At the GGA-PBEsol level, Rh/Rh(111), single adatom at a B-type step with alternating Rh and Sn edge atoms (remark: the adatom is metastable, as it's lower once it enters or rearranges the surface; the added element's arrangement is assumed) shows a distance to the nearest Rh atom at the step's foot of 2.53 Å, an adatom Bader charge at the step's foot of -0.10 e and a magnitude of the Hirshfeld-partitioned spin moment at the step foot of 0.00 Bohr magnetons.

According to GGA-PBEsol, a single Rh adatom on two layers of pseudomorphic Rh on Ir(111) (remark: functionals disagree on its spin; the added element's arrangement is assumed) has a nearest-neighbor Rh distance at the lowest-energy site of 2.42 Å, a vertical distance above the outermost atom of the clean surface, at the minimum-energy site of 1.76 Å, an atoms-in-molecules (AIM) charge at the lowest-energy site of 0.02 e, a Hirshfeld spin moment (absolute value) of the adsorbed atom at its global-minimum adsorption site of 0.00 Bohr magnetons and a hcp−fcc hollow-site energy difference of -0.124 eV.